Calculated properties

[DD-PBE0 on HSE06 geometries] monoclinic HfO2 (P21/c), Sr on Hf's site next to W on Hf's site, charge -2, spin 1, about C1 symmetry, nucleus: Hf with 7 O at 2.04 to 2.24 Å, 3.39 Å from the atom with the most spin (remark: hardly checked against measurements for such a metal; the isotropic part lacks core polarization): ¹⁷⁷Hf isotropic hyperfine parameter a_iso = 8.62 MHz, ¹⁷⁷Hf dipolar HFC A_dip (A∥ = A_iso + 2A_dip) = 0.26 MHz